crystal; symmetry; case; method; remark; result
aqueous [Sn(H2PO4)2(H2O)]; -; "distorted trigonal pyramidal, singlet, ligand bound by 2 phosphoryl O, protonated at phosphoryl O ×4; ligand, in any protonation state: phosphate"; B3LYP-D4/C-PCM with no outer waters; -; "O-H bond length of the most positive H 0.974 Å; zero-point energy 269.3 kJ/mol; coordination number of Sn 3"
monoclinic HfO2; P2_1/c; F–In complex (F(O)–In(Hf)), O site type: 3 × Hf at mean 2.08 Å, spin polarization 1 μB at q = -1 and 0 μB at q = -2; HISS + one-dimensional multiphonon theory with HSE06 coupling; "one charge is never the lowest (negative U); it has rearranged away from the named sites; one vibration describes it poorly; from an extrapolated curve; such values missed their lab check badly, and real capture can be far faster"; direct multiphonon capture cross-section at 300 K (electron capture at charge -1) 1.4e-20 cm²
anion-substituted WZ ZnO ([Se] = 2.08% of anions); -; stress: 0, cell: Zn48O47Se, polarization reversal path: lowest found without constraints, formula units switched: 48; HSE06 on r²SCAN+rVV10 geometries; -; computed band gap (at the transition state) 2.34 eV
otherwise clean InP(110); -; "reaction Al(CH3)2* → AlCH3* + CH3* (decomposition of an adsorbed fragment; the group's CH3 moves to a surface In atom that is bonded to its site, and its Al atom bonds to a surface P atom that is two bonds from its site) at two bonded surface atoms (In-CH3 and P-Al(CH3)2), 1.47 nm² cell"; ωB97M-V//r²SCAN+rVV10; "not checked against measurements; the initial surface has a lower form; the surface rearranged as it relaxed"; reaction energy 0.34 eV